DFT results

Q: What does r2SCAN give for a neutral missing Sn atom in SnGe₇ (space group Imm2) (32-atom supercell)?
A: The avg. 1NN radial relaxation around the defect (+ outward, − inward) is -0.249 Å and the largest atomic shift in the host crystal is 0.365 Å.